Simulation summary

[hybrid DFT (HSE06)] (100)-oriented tetragonal ordered In0.8Al0.2P0.6Sb0.4 surface [#119], 4.3 Å thick film: calculated band gap = 1.54 eV
[MACE-MPA-0 (machine-learned potential)] monoclinic ordered Y2GaSn0.5Ge1.5 [#8]: volume = 23.0 Å³/atom
[optB88-vdW] (010)-oriented monoclinic Ca2AuGe2 surface [#12], 8.9 Å thick film: work function = 3.64 eV
[r²SCAN+D3(BJ)-ATM] orthorhombic Cd6Hg2PS7 [#35], middle impurity pair (remark: doubtful: it includes the strain energy of another functional's geometry): interaction energy of the pair (negative for attraction) = 0.009 eV
[DFT (PBEsol)] (11-20)-oriented AlB2-type UB2 surface, 10.7 Å thick film: surface energy = 3.41 J/m2
[SevenNet-l3i5 (machine-learned potential)] rhombohedral Hf2NbMo3 [#166], Ta atom occupying a Hf lattice site, site fraction 1/8: substitution energy = 0.49 eV
[hybrid DFT (HSE06)] hexagonal La3CoAl3Si2 [#189]: calculated band gap = 0.00 eV
[r²SCAN+D3(BJ)] WN2 [Fd-3m], S substituting for N, 1 in 16: calculated widest gap near the Fermi level = 1.117 eV, calculated gap between filled and empty levels = 0.000 eV
[DFT (PBEsol)] trigonal ZnNbF6 [#149], neutral native Nb interstitial, supercell size: 24 atoms: density of states within about 0.4 eV of the Fermi level = 0.616 states/eV per atom
[DFT (PBEsol)] AgZn2GaO4 [I-42m]: elastic constant C33 = 138.5 GPa, elastic constant C44 = 24.84 GPa, Poisson's ratio (Hill average) = 0.416, longitudinal speed of sound in a polycrystal = 5.171 km/s, transverse speed of sound in a polycrystal = 1.957 km/s, elastic Debye temperature = 284.7 K
[DFT (r2SCAN)] (010)-oriented orthorhombic ScPtGaAl surface [#36], 9.7 Å thick film: work function = 3.48 eV
[HSE12s] (10-10)-oriented trigonal Cd6SSe5 surface [#157], 19.2 Å thick film: calculated smallest direct gap = 2.072 eV